Calculated properties

HSE06 gives triclinic Cs2AgAuCl6 [P-1, triclinic] a calculated band gap of 2.10 eV. HSE06 predicts that hexagonal Cs3Zr2I9 [P63/mmc, hexagonal] has a calculated band gap of 1.16 eV. r2SCAN gives orthorhombic LaSeS [Immm, orthorhombic] a calculated band gap of 1.45 eV. HSE06 predicts that tetragonal Li2ZnO2 [P-4m2, tetragonal] has a calculated band gap of 4.44 eV. HSE06 gives triclinic PtSeI [P-1, triclinic] a calculated band gap of 0.18 eV. r2SCAN gives cubic CrFeBe4 [F-43m, cubic] (NSP calculation) a calculated band gap of 0.00 eV. r²SCAN+rVV10 predicts that CuGaO3 [C2/m] has a calculated band gap of 0.50 eV. HSE06 gives rhombohedral Rb3LuBr6 [R-3c, rhombohedral] a calculated band gap of 5.77 eV.